Simulation summary

triclinic HfZr4N (space group P-1), (110) facet, 11.1 Å thick layer by HSE06 → electron work function 3.6 eV
Ca5Au2 (space group C2/c), (001) surface, 11.4 Å film by TASK → electron work function 2.4 eV